Mg2 Ni3 Sc1 (space group P4/mmm)
functional: HSE06 hybrid DFT
B_0: 98 GPa

Cd2 Mg2 S1 Te3 (space group Cm), biaxially strained by -1.2% in the (001) plane
functional: r2SCAN meta-GGA
unit cell dimension a: 14.68 angstrom
unit-cell parameter b: 4.413 angstrom
c: 7.824 angstrom
density: 4.572 g/cm3
mean distance to the closest neighbouring atom: 2.652 angstrom
shortest bond length from S to its first coordination sphere: 2.528 angstrom

As3 La3 Lu1 Sb3 Y2 (space group Cm)
functional: r²SCAN+rVV10
density of states N(E) averaged over approximately E_F ± 0.4 eV: 0.125 states/eV per atom

CsZn2BO3Cl2 (space group R32), -0.5% biaxial strain in the (0001) plane
functional: TASK
computed E_g: 6.02 eV

C3 Nb2 Ta1 (space group P-62c)
functional: rSCAN
remark: doubtful: it includes the strain energy of another functional's geometry
TaC–NbC mixing energy (P-62m endmembers as reference): -15.13 meV/atom

As1 Lu2 Te1 (space group R3m)
functional: SevenNet-0 (machine-learned potential)
remark: without LO-TO splitting
highest Γ-point phonon frequency: 173 cm^-1

Ag3 Ga1 (space group Pm-3m)
functional: PET-OMat-S (machine-learned potential)
V/N: 17.5 Å^3/atom

Fe3Al2Sn (space group P-3m1)
functional: DFT (PBEsol)
net magnetic moment μ: 0.17 μB per atom

C1 N2 Nb2 Ru2 (space group Imm2)
functional: HSE06 hybrid DFT
ΔH_f: -0.28 eV per atom

Al1 Pt3 (space group Pm-3m), biaxially strained by -0.8% in the (110) plane
functional: r²SCAN+SOC
density of states N(E) averaged over approximately E_F ± 0.2 eV: 0.606 states/eV per atom
avg. Fermi velocity v_F: 3.671 10⁵ m/s
strain energy: 2.475 meV/atom
average in-plane stress (tensile positive): -3.394 GPa

Be1 Te4 Zn3 (space group P-4m2), biaxially strained by +1.2% in the (100) plane
functional: r²SCAN+D3(BJ)-ATM
average high-frequency dielectric constant: 7.599
mean long-wavelength refractive index: 2.757

N3 Nb2 V4 (space group C2)
functional: DFT-LDA
remark: doubtful: it includes the strain energy of another functional's geometry
Nb2N–V2N mixing energy (P-31m endmembers as reference): 62.88 meV/atom

HfZrC (space group Pmn21), on the lattice of HfTiC
functional: HSE03
density of states N(E) averaged over approximately E_F ± 0.2 eV: 0.494 states/eV per atom

Hf1 Mo5 (space group P4/mmm)
functional: HISS+SOC
V/N: 16.2 Å^3/atom

Mo3 Ta1 V2 (space group Cmmm)
functional: WC
density of states N(E) averaged over approximately E_F ± 0.2 eV: 0.664 states/eV per atom

half-Heusler HfPtGe (space group F-43m)
functional: PET-OMAD-S (machine-learned potential)
min. optical phonon freq. at Γ (imag. as negative): 169.5 cm^-1
lattice thermal conductivity at room temperature, averaged over x, y and z: 17.37 W/m-K
direction-averaged lattice contribution to the thermal conductivity at room temperature with every element isotopically pure: 17.74 W/m-K

calcium telluride (CaTe) (space group P6_3/mmc), under uniaxial strain of +0.5% in the [1-100] direction
functional: vdW-DF3-opt1
strain energy: 0.131 meV/atom
uniaxial stress (tension positive): 0.269 GPa

Al2 Nb1 Ni1 (space group P4/mmm)
functional: DFT (PBEsol)
ρ_0λ averaged over transport directions: 11.39 10⁻¹⁶ Ω m²
product of resistivity and electron mean free path in the ab plane: 11.84 10⁻¹⁶ Ω m²
c-axis resistivity–mean free path product: 10.59 10⁻¹⁶ Ω m²
Hill-averaged Poisson ratio: 0.266
polycrystalline longitudinal sound velocity: 6.806 km s⁻¹
transverse acoustic velocity v_T in polycrystalline form: 3.845 km s⁻¹

La1 Ni2 P2 (space group I4/mmm)
functional: HSE06 hybrid DFT
density of states N(E) averaged over approximately E_F ± 0.2 eV: 0.280 states/eV per atom

ordered In0.5Al0.5Te (space group I4/mcm)
functional: PET-MAD-S 1.6 (machine-learned potential)
ΔH_f: -0.48 eV per atom

SrCu2Sn (space group R-3m)
functional: DFT (PBEsol)
remark: without LO-TO splitting
highest Γ-point phonon frequency: 207 cm^-1

TaNbCo4Al6 (space group I4/mmm), +1% biaxial strain in the (100) plane
functional: PET-OMAD-S (machine-learned potential)
V/N: 13.1 Å^3/atom

rutile GeO2 (space group P42/mnm), +2% uniaxial strain along [001], other dimensions held
functional: GW (G₀W₀@HSE06)
computed smallest direct gap: 4.295 eV
measured: unstrained GeO2 (rutile, P42/mnm): optical gap = 5.35 eV (direct-allowed transition)

Li4 Ni1 Zn3 (space group P4/mmm)
functional: r2SCAN meta-GGA
density: 4.386 g/cm3
mean distance to the closest neighbouring atom: 2.558 angstrom
unit cell dimension a: 2.984 angstrom
c: 12.02 angstrom
mean distance between the lithium site and the 14 closest atoms: 2.764 angstrom